First-principles data

Q: What does revPBE+D3 give for the (11-20) surface of MgZnSe2 (P3m1) (8.3 Å film) (remark: doubtful: it includes the strain energy of another functional's geometry)?
A: The specific surface energy is 0.6 J/m2.

Task: estimate the GGA-PBEsol result for a (110) film of AgSe (about 10 Å thick, with Br for the outermost Se).
Answer: D(E) averaged from about 0.2 eV below to about 0.2 eV above EF 0.759 states/eV per atom

Q: What does GGA-PBEsol give for the (11-20) face of B2NP (R3m, #160) (10.2 Å thick film) (remark: doubtful: it includes the strain energy of another functional's geometry)?
A: The specific surface energy is 0.6 J/m2.

Q: What does GGA-PBEsol give for a neutral indium-site vacancy (VIn) in In2Au4Rb (I4/mcm, #140) (calculated in a cell of 28 atoms)?
A: The D(E) averaged from about 0.4 eV below to about 0.4 eV above EF is 0.311 states/eV per atom.

Q: What does GGA-PBE give for LuScSi2O7 (C2)?
A: The length of lattice vector a is 6.663 Å, the unit-cell edge length b is 8.715 Å, the length of lattice vector c is 4.740 Å, the mass density is 4.794 g cm⁻³, the average distance from each atom to its closest neighbor is 1.735 Å and the angle between the a and c axes of the conventional cell is 102.3 deg.

Q: What does GGA-PBE give for Si5GeC4 (Cm, #8)?
A: The D(E) averaged from about 0.4 eV below to about 0.4 eV above EF is 0.170 states/eV per atom.

Task: estimate the Stillinger-Weber (force field) result for ZnHgSe2 (P63mc, #186).
Answer: C44 17.46 GPa, polycrystalline Poisson's ratio ν (Hill average) 0.331, polycrystalline longitudinal sound velocity 3.572 km/s, polycrystalline shear wave velocity 1.795 km/s and Debye temperature from elastic constants 204.3 K

Q: What does GGA-PBEsol give for TaLuO4 (I41/amd, #141)?
A: The orientationally averaged effective hole mass (harmonic average) is 1.544 m_e.

Q: What does PBE+D3(BJ) give for a sheet of InSbTe3 (R3m) (1 layer)?
A: The average distance from each atom to its closest neighbor is 2.975 Å, the vertical height h between the lowest and highest atoms is 7.134 Å and the length of lattice vector a is 4.250 Å.

Task: estimate the GGA-PBEsol result for a 2D sheet of TiHf3Se8.
Answer: length of lattice vector a 3.657 Å, unit-cell edge length b 12.65 Å and vertical height h between the lowest and highest atoms 3.208 Å

Task: estimate the GGA-PBE result for neutral antisite lead on the tellurium sublattice (PbTe) in CdPbTe2 (R-3m, #166) (calculated in a cell of 28 atoms).
Answer: D(E) averaged from about 0.4 eV below to about 0.4 eV above EF 0.238 states/eV per atom

Q: What does GGA-PBE give for a (010) film of PdSn (about 8 Å thick, with Pt for the outermost Pd)?
A: The calculated band gap is 0.0 eV.

Q: What does r2SCAN+rVV10 give for a sheet of Sn2Ge2H (with Br for the outermost H)?
A: The electron affinity (EA) is 5.7 eV.

Task: estimate the LDA result for a neutral lead-site vacancy (VPb) in ZnPbS2 (P63mc, #186) (32-atom supercell, referenced to the pure elements).
Answer: E_form 2.6 eV

Task: estimate the r²SCAN result for As substituting for Sb in famatinite Cu3SbS4 (I-42m) (1 in 4).
Answer: D(E) averaged from about 0.4 eV below to about 0.4 eV above EF 0.260 states/eV per atom

Q: What does WC give for SnFe6Ge2Si3 (P3m1, #156) (remark: doubtful: it includes the strain energy of another functional's geometry)?
A: The formation enthalpy is -0.3 eV per atom.